Simulation summary

Q: What does DFT (PBEsol) give for Ti4Hf4C5 in R3m?
A: The bulk modulus is 176 GPa.

Q: What does PET-OMat-S (machine-learned potential) give for AlGa2Mg3 in Ibam?
A: The bulk modulus is 49 GPa.

Task: estimate the SevenNet-l3i5 (machine-learned potential) result for TaMoSi in Pnma.
Answer: bulk modulus 210 GPa

Task: estimate the MACE-MPA-0 (machine-learned potential) result for HgCd2O3 in R-3m.
Answer: bulk modulus 92 GPa

Task: estimate the PET-OMat-S (machine-learned potential) result for Al3PtIr2 in P4/mmm.
Answer: bulk modulus 207 GPa

Q: What does PET-OMat-S (machine-learned potential) give for Ta4PtNi in P4/mcc?
A: The bulk modulus is 219 GPa.

Q: What does DFT (PBEsol) give for ScY3Si6Ge6 in Cm?
A: The bulk modulus is 90 GPa.

Q: What does Stillinger-Weber (force field) give for CdHg5Te6 in P31m?
A: The bulk modulus is 42 GPa.

Task: estimate the DFT (PBEsol) result for TaLaCa2O6 in C2/m.
Answer: bulk modulus 139 GPa

Q: What does MACE-MPA-0 (machine-learned potential) give for RhNiPt3 in Cm?
A: The bulk modulus is 243 GPa.

Task: estimate the MACE-MPA-0 (machine-learned potential) result for LaCe3In2Ge4 in Amm2.
Answer: bulk modulus 60 GPa

Q: What does MACE-MPA-0 (machine-learned potential) give for Ga6NiFe in Pmn21?
A: The bulk modulus is 87 GPa.

Task: estimate the DFT (PBEsol) result for AgNiMg2 in P4/mmm.
Answer: bulk modulus 83 GPa

Task: estimate the PET-OMat-S (machine-learned potential) result for Rh3IrTa12 in Fm-3.
Answer: bulk modulus 213 GPa

Task: estimate the DFT (PBEsol) result for BiSn3In in P21/m.
Answer: bulk modulus 46 GPa

Task: estimate the DFT (r2SCAN) result for TaTi2Ge6 in C222.
Answer: bulk modulus 139 GPa